Computed values

Within r²SCAN, antisite Si on the Hf sublattice in hafnium disilicide (Cmcm, orthorhombic) is found to have a relaxation volume in a 216-site supercell of 2.6 Å^3, a shortest defect–Si distance of 2.46 Å, an off-centre displacement of the Si defect atom from its site of 0.55 Å and a Bader charge of the Si defect atom of 0.04 e.
Within r²SCAN with half a core hole, an O atom (neighbours In at 1.99 Å (which has 5 O), In at 2.04 Å (6 O), In at 2.11 Å (6 O)) in amorphous multicomponent oxide with In, Ga and Zn cations in a mole ratio of 5:1:3 (defect-free, quenched sample 4, 1 eV broadening, energy scale calibrated to ZnO's measured peak) (remark: such values missed their lab check; a learned potential made the glass) is found to have an O K-edge absorption onset at a cross section of 0.25 Mb of 531.08 eV, an intensity-weighted mean energy of the O K-edge absorption (528–548 eV) of 538.78 eV, an O K-edge XAS peak position (1st of 3 peaks) of 534.2 eV, an O K-edge photoabsorption peak location (no. 2 of 3) of 538.0 eV and an energy of the 3rd of 3 peaks in the O K-edge XAS spectrum of 543.7 eV.
Within CCSD(T)//ωB97X-D3(BJ), the gas-phase ion-pair formation e⁻ + acac → CH3CCHC(O)CH3⁺ + O⁻ + e⁻ (parent molecule: the neutral radical of the acetylacetonato ligand) (remark: not checked against measurements) is found to have a thermochemical threshold E$_{th}$(0 K) of 11.51 eV.
Within PBE0-D3(BJ)//ωB97X-D3(BJ), gaseous ZnMe(NEt2) (name: (diethylamido)(methyl)zinc) (remark: not checked against measurements) is found to have a vertical IP of 7.24 eV and an IE_ad of 7.03 eV.
the surface reaction AlH(CH$_{3}$)$_{2}$F* + TiF$_{3}$* → Ti(CH$_{3}$)F$_{3}$* + AlH(CH$_{3}$)F* on the Al-terminated γ-TiAl(110) surface was studied in harmonic transition-state theory on optB88-vdW//rev-vdW-DF2 (remark: the same calculation in rev-vdW-DF2 missed its lab check on barriers; the barrier may be too low, as DFT didn't follow the whole path), where its log10 of the forward rate coefficient in s⁻¹ per surface site at 200 °C, for unit coverages of the reactants equals 5.5, its log10 of the forward rate coefficient in s⁻¹ per surface site at 300 °C, for unit coverages of the reactants equals 6.4, its log10 of the forward rate coefficient in s⁻¹ per surface site at 400 °C, for unit coverages of the reactants equals 7.0 and its log10 of the backward rate constant in site⁻¹ s⁻¹ at 300 °C and unit coverages equals 2.7.
the TiBr$_{2}$ + Br channel of gas-phase TiBr$_{3}$ dissociation was studied in B2GP-PLYP-D3(BJ)//ωB97X-D3(BJ) (remark: not checked against measurements), where its dissociation energy at 0 K equals 3.81 eV.
O interstitial in amorphous In-Zn-O (In:Zn = 1:3) (at a site where it rests at charge 0 as a peroxide ion, with O bonded to Zn at 1.94 Å, Zn at 2.09 Å, In at 2.42 Å, and O bonded to Zn at 2.01 Å, In at 2.16 Å, Zn at 2.50 Å, Fermi level at the conduction band minimum, against ½O2) was studied in r²SCAN (remark: a learned potential made the glass; not checked against measurements, and a related check on crystals missed; one site in one model), where its energy required to form the defect in charge state 0 equals 0.71 eV and its energy required to form the defect in charge state -2 equals 0.23 eV.
Within PBE0-D3(BJ) on r²SCAN+rVV10 geometries, the reaction Si-H + HCl → Si-Cl + H2 of one molecule with one Si-H bond in amorphous hydrogenated silicon carbonitride (a-SiCN:H) containing 39 at.% hydrogen (Si$_{36}$N$_{22}$C$_{28}$H$_{54}$ model) (at one 1.5 Å bond picked as typical, with the attacked Si bonded to 1 H, 1 N and 2 C, and the leaving H to 1 Si) (remark: barely checked against measurements; the glass is a bond-switching model; probably about 0.2 eV too low, to judge by coupled cluster on molecules) is found to have a relative TS energy ΔE$_{TS}$ (w.r.t. the gas-phase reactant and guest-free glass) of 0.99 eV and a transition-state energy above the molecule's lowest state beside the bond of 1.44 eV.
an O vacancy near the interface of amorphous HfO2 on amorphous InGaZnO4 (4.3 Å into the amorphous HfO2 from interface 1, at a site bonded to 3 Hf) was studied in r²SCAN (remark: one site in one model; shallow levels aren't counted; a nearby site is lower; a lower state of another sort isn't counted; includes a wider rearrangement of the stack; a lower structure may be missing), where its most stable charge state over the full E$_{F}$ range of the a-InGaZnO$_{4}$ bandgap equals 2 e.
Within r²SCAN+rVV10, the reaction Zr-O + H2O → Zr-OH + H-O of one molecule with one Zr-O bond in ZrSiO$_{4}$ (amorphous) (at one 2.23 Å bond picked as typical, with the attacked Zr bonded to 7 O, and the leaving O to 4 Zr at angles of 97°, 109° and 140° to the bond, at the transition state) (remark: a learned potential made the glass; other bonds change too; the attacked bond doesn't fully break) is found to have a distance between the attacked Zr and the leaving O of 2.28 Å, a d(Zr–O) between the attacked atom and the O from the molecule of 2.83 Å, a r(O_mol···H_transferred) of 1.26 Å and a d(O_leaving–H_transferred) of 1.12 Å.
Within ωB97X-D3(BJ), gaseous CuO (name: copper monoxide) is found to have a Hirshfeld charge q(Cu) of 0.42 e, a Hirshfeld charge q(O) of -0.42 e, a spin population (Hirshfeld) of the copper atom of 0.06 and a spin population (Hirshfeld) of the oxygen atom of 0.94.
An interstitial Cl atom in rutile tin dioxide (P4$_{2}$/mnm, tetragonal) was studied in G₀W₀@r²SCAN + r²SCAN relaxation energies (remark: a lower state may be missing; an unsure finite-size correction; the host's gap may be too narrow; not converged with the cell's size; not checked against measurements), where its transition level ε(+/3+) measured from the VBM equals 0.67 eV.